Calculated properties

tetragonal YNb2Ni2 (I4/mmm) by MACE-MPA-0 (machine-learned potential) => lowest optical phonon at the zone centre (negative if imaginary) 52.86 cm⁻¹
tetragonal Mg2PbSiSb4 (I-4) by TASK => mean electron effective mass 0.31 electron masses
monoclinic SnGeSi (C2/m), -1.6% equibiaxial strain in (100) by PET-OMAD-S (machine-learned potential) => energy relative to the unstrained cell 4.666 meV/atom, mean in-plane stress, positive in tension -1.860 GPa
Mn2FeSn (F-43m) by PET-OMat-S (machine-learned potential) => longitudinal speed of sound in a polycrystal 4.621 km/s, transverse speed of sound in a polycrystal 2.488 km/s, elastic Debye temperature 347.0 K